Computed values

HSE06-D3(BJ)//r2SCAN+rVV10 gives the etch step CCl4(g) → CCl3 (near the surface, with no covalent bond to it) + Cl (on 1 Sn), where the CCl3 is held as a cation (CCl4 breaking its C-Cl bond) on clean (110) face of SnO₂ in the tetragonal rutile structure (simulation box with 1.29 nm² in-plane area) (remark: not checked against measurements; sensitive to the slab's thickness; the product is barely a minimum) an energy of reaction (infinitely separated reactants to product) of -0.37 eV. RPBE//rev-vdW-DF2 gives NH₂ on Rh(111) with 2.5 Me-amd nm⁻² preadsorbed (1.57 nm² cell, Me-amd: N,N'-dimethylacetamidinate) (remark: the same calculation in rev-vdW-DF2 missed its lab check on clean surfaces; the clean surface's cell may differ in width) an adsorption energy relative to that on the clean surface (positive = destabilized) of 0.24 eV.